{"formula": "NbPt6V3Te3Se9S8", "sg": "#143", "xc": "DFT (r2SCAN)", "remark": "the magnetic order is undecided", "largest atomic moment [μB]": 1.21, "magnetisation [T]": 0.07, "size of the spin polarisation at Fermi level [%]": 58, "lead of parallel spins over the best other order [meV per magnetic atom]": 0.0}
{"formula": "Ti10O9", "sg": "#12", "xc": "DFT (r2SCAN)", "remark": "the magnetic order is undecided", "largest atomic moment [μB]": 0.22, "magnetisation [T]": 0.05, "size of the spin polarisation at Fermi level [%]": 0.00, "lead of parallel spins over the best other order [meV per magnetic atom]": 2}
{"formula": "LaNi7Pt24", "sg": "#221", "xc": "DFT (r2SCAN)", "remark": "the magnetic order is undecided", "largest atomic moment [μB]": 1.21, "magnetisation [T]": 0.22, "size of the spin polarisation at Fermi level [%]": 4, "lead of parallel spins over the best other order [meV per magnetic atom]": -2}
{"formula": "Li2VS2", "sg": "#164", "xc": "r2SCAN+rVV10", "largest atomic moment [μB]": 2.42, "magnetisation [T]": 0.00, "lead of parallel spins over the best other order [meV per magnetic atom]": -38}
{"formula": "La5Si4", "sg": "#62", "xc": "DFT (r2SCAN)", "remark": "the magnetic order is undecided", "largest atomic moment [μB]": 0.13, "magnetisation [T]": 0.04, "size of the spin polarisation at Fermi level [%]": 42}
{"formula": "YNp2", "sg": "Cmmm", "xc": "DFT (r2SCAN)", "largest atomic moment [μB]": 3.70, "magnetisation [T]": 0.00, "size of the spin polarisation at Fermi level [%]": 0.00, "lead of parallel spins over the best other order [meV per magnetic atom]": -97.5}
{"formula": "MgPt2Ru2IrO12", "sg": "#65", "xc": "DFT (r2SCAN)", "remark": "the magnetic order is undecided", "largest atomic moment [μB]": 0.46, "magnetisation [T]": 0.00, "size of the spin polarisation at Fermi level [%]": 0.00, "lead of parallel spins over the best other order [meV per magnetic atom]": -11}
{"formula": "CoTeSe", "sg": "Pbca", "xc": "DFT (r2SCAN)", "largest atomic moment [μB]": 1.16, "magnetisation [T]": 0.20, "size of the spin polarisation at Fermi level [%]": 100, "lead of parallel spins over the best other order [meV per magnetic atom]": 23}